[DFT (r2SCAN)] Ca2MgRh4Ga3 (P-4m2, No. 115): unscreened Drude plasma energy = 3.38 eV, smallest principal value of unscreened ħω_p = 2.72 eV, lowest plasmon excitation energy = 12.71 eV, LSPR quality factor −ε′/ε″ (λ = 633 nm) = 0.37, absorptance averaged over the solar spectrum in the opaque limit = 37 %, daylight transmittance of a 10 nm film = 28 %
[DFT (r2SCAN)] La4Ni2In5 (P2/m): unscreened Drude plasma energy = 3.38 eV, smallest principal value of unscreened ħω_p = 2.79 eV, lowest plasmon excitation energy = 11.65 eV, LSPR quality factor −ε′/ε″ (λ = 633 nm) = 0.29, absorptance averaged over the solar spectrum in the opaque limit = 39 %, daylight transmittance of a 10 nm film = 28 %
[r²SCAN+rVV10] La8AsP3Se4 (R-3m): unscreened Drude plasma energy = 3.91 eV, smallest principal value of unscreened ħω_p = 3.69 eV, lowest plasmon excitation energy = 1.52 eV, photon-energy span of the clear window above the plasmon = 0.57 eV, absorptance averaged over the solar spectrum in the opaque limit = 58 %, daylight transmittance of a 10 nm film = 72 %
[DFT (r2SCAN)] MgAuZn (Cmcm, No. 63): unscreened Drude plasma energy = 7.19 eV, smallest principal value of unscreened ħω_p = 5.32 eV, LSPR quality factor −ε′/ε″ (λ = 633 nm) = 0.47, absorptance averaged over the solar spectrum in the opaque limit = 25 %, daylight transmittance of a 10 nm film = 21 %, average interband dielectric loss factor ε″ over the 800–2500 nm band = 30
[DFT (r2SCAN)] HfPdGa (P-62m, No. 189): unscreened Drude plasma energy = 2.87 eV, smallest principal value of unscreened ħω_p = 0.87 eV, lowest plasmon excitation energy = 14.30 eV, absorptance averaged over the solar spectrum in the opaque limit = 46 %, daylight transmittance of a 10 nm film = 17 %, energy width ΔE of the hyperbolic window = 0.39 eV
[DFT (r2SCAN)] Hf4AlC3 (P63/mmc, No. 194): unscreened Drude plasma energy = 3.35 eV, smallest principal value of unscreened ħω_p = 1.80 eV, lowest plasmon excitation energy = 17.99 eV, absorptance averaged over the solar spectrum in the opaque limit = 50 %, daylight transmittance of a 10 nm film = 26 %, energy width ΔE of the hyperbolic window = 0.00 eV
[DFT (r2SCAN)] Hf3Pd12Cu (P4/mmm, No. 123): unscreened Drude plasma energy = 3.58 eV, smallest principal value of unscreened ħω_p = 2.64 eV, lowest plasmon excitation energy = 9.49 eV, absorptance averaged over the solar spectrum in the opaque limit = 46 %, daylight transmittance of a 10 nm film = 11 %, energy width ΔE of the hyperbolic window = 0.00 eV
[DFT (r2SCAN)] HfZr2AgN (P4/mmm, No. 123): unscreened Drude plasma energy = 4.03 eV, smallest principal value of unscreened ħω_p = 3.84 eV, lowest plasmon excitation energy = 15.36 eV, absorptance averaged over the solar spectrum in the opaque limit = 48 %, daylight transmittance of a 10 nm film = 24 %, energy width ΔE of the hyperbolic window = 0.00 eV
[DFT (r2SCAN)] La2TiRh4Si3 (P-4m2, No. 115): unscreened Drude plasma energy = 2.96 eV, smallest principal value of unscreened ħω_p = 1.83 eV, lowest plasmon excitation energy = 15.49 eV, absorptance averaged over the solar spectrum in the opaque limit = 47 %, daylight transmittance of a 10 nm film = 24 %, energy width ΔE of the hyperbolic window = 0.00 eV
[DFT (r2SCAN)] NiPtGe2 (P21/m, No. 11): unscreened Drude plasma energy = 4.64 eV, smallest principal value of unscreened ħω_p = 4.18 eV, lowest plasmon excitation energy = 18.73 eV, absorptance averaged over the solar spectrum in the opaque limit = 45 %, daylight transmittance of a 10 nm film = 23 %, energy width ΔE of the hyperbolic window = 0.00 eV
[r²SCAN+rVV10] SrPd4Bi12 (Im-3): unscreened Drude plasma energy = 3.67 eV, lowest plasmon excitation energy = 12.78 eV, LSPR quality factor −ε′/ε″ (λ = 633 nm) = 0.47, absorptance averaged over the solar spectrum in the opaque limit = 34 %, daylight transmittance of a 10 nm film = 22 %, average interband dielectric loss factor ε″ over the 800–2500 nm band = 50
[DFT (r2SCAN)] NbFe4B2 (Cmmm, No. 65): unscreened Drude plasma energy = 4.40 eV, smallest principal value of unscreened ħω_p = 4.15 eV, lowest plasmon excitation energy = 20.51 eV, LSPR quality factor −ε′/ε″ (λ = 633 nm) = 0.20, absorptance averaged over the solar spectrum in the opaque limit = 37 %, daylight transmittance of a 10 nm film = 22 %
[DFT (r2SCAN)] Pd12Ag3Al (P4/mmm, No. 123): unscreened Drude plasma energy = 5.43 eV, smallest principal value of unscreened ħω_p = 5.37 eV, LSPR quality factor −ε′/ε″ (λ = 633 nm) = 0.63, absorptance averaged over the solar spectrum in the opaque limit = 30 %, daylight transmittance of a 10 nm film = 26 %, energy width ΔE of the hyperbolic window = 0.00 eV
[DFT (r2SCAN)] ZrRhSi (P-62m, No. 189): unscreened Drude plasma energy = 2.70 eV, smallest principal value of unscreened ħω_p = 2.25 eV, lowest plasmon excitation energy = 18.72 eV, absorptance averaged over the solar spectrum in the opaque limit = 47 %, daylight transmittance of a 10 nm film = 20 %, energy width ΔE of the hyperbolic window = 0.00 eV
[DFT (r2SCAN)] La9Co2In3 (P-3m1, No. 164): unscreened Drude plasma energy = 2.21 eV, lowest plasmon excitation energy = 10.61 eV, LSPR quality factor −ε′/ε″ (λ = 633 nm) = 0.05, absorptance averaged over the solar spectrum in the opaque limit = 42 %, daylight transmittance of a 10 nm film = 25 %, energy width ΔE of the hyperbolic window = 0.00 eV
[DFT (r2SCAN)] NiIr2 (Immm, No. 71): unscreened Drude plasma energy = 6.33 eV, smallest principal value of unscreened ħω_p = 5.68 eV, LSPR quality factor −ε′/ε″ (λ = 633 nm) = 0.61, absorptance averaged over the solar spectrum in the opaque limit = 23 %, daylight transmittance of a 10 nm film = 10 %, energy width ΔE of the hyperbolic window = 0.00 eV
[DFT (r2SCAN)] TiTaB (Cmcm, No. 63): unscreened Drude plasma energy = 5.43 eV, smallest principal value of unscreened ħω_p = 3.44 eV, lowest plasmon excitation energy = 21.29 eV, absorptance averaged over the solar spectrum in the opaque limit = 42 %, daylight transmittance of a 10 nm film = 31 %, energy width ΔE of the hyperbolic window = 0.00 eV
[DFT (r2SCAN)] Y3NiPt2Sn3 (P-62m): unscreened Drude plasma energy = 3.02 eV, smallest principal value of unscreened ħω_p = 2.44 eV, lowest plasmon excitation energy = 14.74 eV, absorptance averaged over the solar spectrum in the opaque limit = 46 %, daylight transmittance of a 10 nm film = 27 %, energy width ΔE of the hyperbolic window = 0.00 eV
[DFT (r2SCAN)] V2AsN (P63/mmc): unscreened Drude plasma energy = 2.64 eV, smallest principal value of unscreened ħω_p = 2.58 eV, lowest plasmon excitation energy = 18.87 eV, absorptance averaged over the solar spectrum in the opaque limit = 42 %, daylight transmittance of a 10 nm film = 19 %, energy width ΔE of the hyperbolic window = 0.00 eV
[DFT (r2SCAN)] Hf2TaNi (P4/mmm, No. 123): unscreened Drude plasma energy = 3.75 eV, smallest principal value of unscreened ħω_p = 3.02 eV, lowest plasmon excitation energy = 18.83 eV, LSPR quality factor −ε′/ε″ (λ = 633 nm) = 0.37, absorptance averaged over the solar spectrum in the opaque limit = 36 %, daylight transmittance of a 10 nm film = 20 %
[DFT (r2SCAN)] Zr4AuC3 (P63/mmc): unscreened Drude plasma energy = 3.25 eV, smallest principal value of unscreened ħω_p = 2.48 eV, lowest plasmon excitation energy = 15.59 eV, absorptance averaged over the solar spectrum in the opaque limit = 48 %, daylight transmittance of a 10 nm film = 33 %, energy width ΔE of the hyperbolic window = 0.00 eV
[DFT (r2SCAN)] Nb2NiSn (P4/mmm, No. 123): unscreened Drude plasma energy = 4.78 eV, smallest principal value of unscreened ħω_p = 3.43 eV, lowest plasmon excitation energy = 19.04 eV, LSPR quality factor −ε′/ε″ (λ = 633 nm) = 0.12, absorptance averaged over the solar spectrum in the opaque limit = 39 %, daylight transmittance of a 10 nm film = 27 %
[DFT (r2SCAN)] La2Au3ZnSn4 (P-4m2, No. 115): unscreened Drude plasma energy = 3.82 eV, smallest principal value of unscreened ħω_p = 1.91 eV, lowest plasmon excitation energy = 12.28 eV, absorptance averaged over the solar spectrum in the opaque limit = 41 %, daylight transmittance of a 10 nm film = 19 %, energy width ΔE of the hyperbolic window = 0.00 eV
[DFT (r2SCAN)] HfRhCuSn (F-43m, No. 216): unscreened Drude plasma energy = 1.68 eV, lowest plasmon excitation energy = 14.31 eV, interband transition threshold = 0.95 eV, absorptance averaged over the solar spectrum in the opaque limit = 48 %, daylight transmittance of a 10 nm film = 26 %, average interband dielectric loss factor ε″ over the 800–2500 nm band = 18